Q: What does r2SCAN+rVV10 give for orthorhombic WOTe7Br5 (space group Pcca)?
A: The cell volume per atom is 31.4 Å3/atom.

Task: estimate the r2SCAN+rVV10 result for rhombohedral K5HCl4 (space group R-3m).
Answer: cell volume per atom 28.9 Å3/atom

Task: estimate the r²SCAN result for orthorhombic CoNiRh14 (space group Amm2).
Answer: cell volume per atom 13.5 Å3/atom

Task: estimate the r²SCAN result for orthorhombic Ba3Pd4In4 (space group Immm).
Answer: cell volume per atom 25.7 Å3/atom

Task: estimate the r2SCAN+rVV10 result for triclinic C18H2BrClF10 (space group P-1).
Answer: cell volume per atom 12.7 Å3/atom

Task: estimate the r²SCAN result for monoclinic Ca2LaPd4Ga2 (space group C2/m).
Answer: cell volume per atom 21.2 Å3/atom

Task: estimate the r²SCAN result for cubic Mg3Zn2Al (space group Fd-3m).
Answer: cell volume per atom 18.2 Å3/atom

Q: What does r²SCAN give for orthorhombic MnPd2Cu5 (space group Pbam)?
A: The cell volume per atom is 12.8 Å3/atom.

Task: estimate the r2SCAN+rVV10 result for Fr2TlAsCl6 (space group Fm-3m).
Answer: cell volume per atom 32.5 Å3/atom

Task: estimate the r²SCAN result for monoclinic Sc2NiSn2 (space group C2/m).
Answer: cell volume per atom 20.4 Å3/atom

Task: estimate the r²SCAN result for monoclinic Mg2In6Bi (space group C2/m).
Answer: cell volume per atom 25.6 Å3/atom

Task: estimate the r²SCAN result for tetragonal CaSc2Ga9 (space group P4/mmm).
Answer: cell volume per atom 17.8 Å3/atom